{"compound": "monoclinic Na2ScSbTe4", "space_group": "P2/m", "method": "MS-B86bl", "hole effective mass (harmonic mean over directions) [m_e]": 0.286}
{"compound": "tetragonal RbLiCdS2", "space_group": "I-4m2", "method": "r2SCAN", "m_e* [m_e]": 0.27}